Simulation summary

2H-SiC [P63mc], -3% uniaxial strain along [1-100], other dimensions held by MEAM (force field) -> strain energy 13.79 meV atom⁻¹, uniaxial stress (tension positive) -14.25 GPa
titanium vanadium oxide TiVO4 [I-4m2], uniaxial ε_[001] = +3.6%, ε⊥ = 0 by DFT (PBE) (remark: doubtful) -> strain energy 7.892 meV atom⁻¹